Computed values

Formula  Space group  System  Method  Remark  Maximum local spin moment [Bohr magnetons]
orthorhombic LaCrS3  Pnma  (001) face, film thickness 19.4 Å  PBEsol+U  -  3.289
diamond cubic silicon  -  cadmium substitutional (Cd(Si)), 1 of 54 replaced  DFT-LDA  -  0.000
MoGeO4  I41md  -  HSE06 hybrid DFT  doubtful: differences from other cells or methods may come from unequal k-meshes, smearings or other settings  1.280
monoclinic Li2MoOF5  Cm  neutral molybdenum-on-lithium antisite defect (Mo(Li)), 27-atom host supercell  DFT (PBEsol)  doubtful: differences from other cells or methods may come from unequal k-meshes, smearings or other settings  1.507
rhombohedral lanthanum gallate  R-3c  tungsten-for-lanthanum substitution (W(La)), 1 of 6 replaced  r2SCAN meta-GGA  doubtful  1.721
rhombohedral MnSnIn4S8  R3m  neutral sulfur vacancy (V(S)) (next to 3 In and 1 Sn), 28-atom host supercell  HSE06 hybrid DFT  not the ground state  4.271
orthorhombic LaInO3  Pnma  Re substituting for In, 25% Re  DFT (PBEsol)  doubtful: two programs disagree under PBEsol  1.092
rhombohedral neptunyl fluoride (NpO2F2)  R-3m  -  HSE12s  -  1.134